DFT results

[PBEsol] V₅Pd in C2/m, (110)-oriented surface, 11.4 Å thick film: γ_surf = 2.7 J m⁻²
[PET-MAD-S 1.6 (machine-learned potential)] Fr₄TlBr₅ in I4: cell volume per atom = 47 Å^3/atom
[r²SCAN+D3(BJ)] TaNb₂MoS₈ in Pmm2, Mo_Nb⁰ (site 2 of 2), 24-atom supercell, elemental reference states: ΔEf = 0.7 eV
[PBEsol] Ba2SiS4 in P21/m, neutral Ba vacancy (8-fold site), 28-atom cell, from the pure elements (remark: doubtful): ΔEf = 7.3 eV
[r²SCAN+rVV10] Ba₂HfTe₄ in P2₁/m, vanadium atom occupying a Hf lattice site, substitution level 1/4: substitutional energy = 1.7 eV
[r²SCAN] InGaAl2O6 in R3m, Pb substituting for In, 1 in 4: cell length a = 3.171 Å, length of lattice vector c = 36.03 Å, average distance from the impurity site to the 6 nearest atoms = 2.277 Å, lattice volume change on a per-atom basis = 1.584 %
[r²SCAN] Pt₉Cu₂Ga in P4/mmm, Vac_Pt⁰ (site 1 of 4), 48-atom simulation cell: DOS near EF (about ±0.4 eV) = 0.759 states/eV per atom
[SG4] LaPt2PdSi2 in P-3m1, (10-10) surface, 10.9 Å film (remark: doubtful: it includes the strain energy of another functional's geometry): γ_surf = 1.9 J m⁻²
[rVV10] Nb2Mo2S7Se in Pm, neutral S vacancy (site 6 of 7), 24-atom cell, from the pure elements: ΔEf = 3.0 eV
[PBEsol] MnPtS₂O₈ in C2/m: largest single-site spin moment (m_max) = 4.455 Bohr magnetons
[PBEsol] V₂PdAg in C2/m: cell volume per atom = 14 Å^3/atom
[HSE06] Sr₃TiAl₂O₉ in P3̄m1, In_Al, substitution level 1/6: DOS near EF (about ±0.4 eV) = 0.433 states/eV per atom
[PET-MAD-S 1.6 (machine-learned potential)] Mg₂AgInSe₄ in I4̄2m: C44 = 22.06 GPa, ν (Hill average) = 0.355, polycrystalline longitudinal sound velocity = 3.868 km s⁻¹, S-wave velocity of the polycrystalline material = 1.832 km s⁻¹, Debye temperature from elastic constants = 204.3 K
[LDA] Nb₂VMo in Fm3̄m: DOS near EF (about ±0.4 eV) = 1.256 states/eV per atom
[PBEsol] ordered Ga₀.₂₅Al₀.₇₅P₀.₇₅As₀.₂₅, slab model of the (112̄0) surface, thickness t ≈ 10 Å (ordered-cell indices), N substitution at the outermost As sites: mean distance to the closest neighbouring atom = 2.249 Å, thickness excluding van der Waals radii = 8.022 Å, separation between a replacement atom and the closest atom in the rest of the thin film = 1.815 Å
[r²SCAN] WRh in P4/mmm, (110)-oriented surface, 11.6 Å thick film: work function Φ = 4.5 eV
[r²SCAN] CoAs₂O₆ in P3̄1m, (112̄0)-oriented surface, 9.6 Å thick film (remark: not the ground state): γ_surf = 1.3 J m⁻²
[BEEF-vdW] MgSn5 in P-62m, (10-10) surface, 19.7 Å film: DOS near EF (about ±0.2 eV) = 0.524 states/eV per atom
[r²SCAN+rVV10] Hf₃Cr₃As₂P in P6̄: DOS near EF (about ±0.4 eV) = 0.711 states/eV per atom, ΔE_mix vs. P6̄2m HfCrP and P6̄2m HfCrAs = 13.81 meV per atom
[r²SCAN] PtNi₃Si₄ in P2₁/m: DOS near EF (about ±0.4 eV) = 0.276 states/eV per atom
[optB88-vdW] Ga₃Bi in P4mm, In_Bi, substitution level 1/8: DOS near EF (about ±0.4 eV) = 0.425 states/eV per atom
[r²SCAN] La₂Ir₃RhGe₄ in P4̄m2, Vac_Ge⁰ (site 1 of 3), 30-atom supercell, elemental reference states: ΔEf = 2.1 eV
[LDA] KAs₂ in C2/m (remark: doubtful: the gap is so narrow that the bands may be inverted): conduction-band effective mass = 0.15 m_e
[G0W0+BSE] MgAlGaO₄ in Imma: index of refraction n at a wavelength of 589 nm accounting for electron-hole attraction = 1.809
[PBEsol] Ti₂Rh₃Cu in P3̄m1, Vac_Rh⁰ (next to 3 Cu, 6 Rh and 5 Ti), 36-atom supercell, elemental reference states: ΔEf = 2.0 eV
[HSE06] ordered In₀.₇₅Ga₀.₂₅P in I2₁2₁2₁, P_In⁰ (site 2 of 3), 32-atom supercell, elemental reference states (remark: doubtful: it includes the strain energy of another functional's geometry): ΔEf = 3.0 eV
[r²SCAN] TiNbAlN in P6̄m2, Nb_Al⁰ (next to 6 Al and 6 Ti), 32-atom simulation cell (remark: doubtful: the cell, or its vacuum, may be too small for this result): mean outward displacement of first-shell atoms from the defect site = 0.021 Å
[r²SCAN] UTi₂O₆ in C2/m: largest single-site spin moment (m_max) = 1.876 Bohr magnetons
[HSE03] MgLaPdSi₂ in I4̄m2: DOS near EF (about ±0.4 eV) = 0.224 states/eV per atom
[r²SCAN+SOC] hP12-WB₂ in P6₃/mmc, Au_W, 25% Au-doped: DOS near EF (about ±0.4 eV) = 0.255 states/eV per atom
[PET-OMat-S (machine-learned potential)] AlB2-type UB₂, (112̄0)-oriented surface, 10.7 Å thick film: γ_surf = 2.6 J m⁻²
[r²SCAN+SOC] Hf4Bi3Sb5 in Fmm2: ΔE_mix vs. P4/nmm HfSb₂ and P4/nmm HfBi₂ = 1.842 meV per atom